Calculated properties

Within SevenNet-l3i5 (machine-learned potential), orthorhombic Al₄Ni₂W₃ (space group #21) is found to have an enthalpy of formation of -0.01 eV atom⁻¹.